First-principles data

Crystal, Symmetry, System, Method, Remark, Result
C32H30O8S2, P-1, -, rVV10, doubtful, hole effective mass (harmonic mean over directions) 5.162 m_0
COSe, R3m, "+4.5% biaxial strain in the (10-10) plane, other dimensions held", HSE06+D3, without LO-TO splitting, highest-frequency Γ mode without LO–TO splitting 2068 cm^-1